Simulation summary

formula & space group & method & maximum local spin moment [Bohr magnetons] \\
\hline
rhombohedral Cu$_2$CrBr$_6$ & R3 & HSE06 & 3.065 \\